Simulation summary

## Nb2ZrHf2S10 [#156], Vac_S^{0} center (site 6 of 10), 45-atom simulation cell
rVV10 results
density of states within about 0.4 eV of the Fermi level: 0.465 states/eV per atom